Simulation summary

a Si dangling bond (backed by two Si and one O) with P in place of the Si near the interface of Al2O3 on Si(001), 0.6 Å into the Si from interface 1, the upper (001) face of Si against Al2O3 by TASK (remark: one site in one model; the defect moves or rebonds away from this site; the same calculation in HSE06 missed its lab check) -> E(-1/-2) − EV, with EV of Si 0.41 eV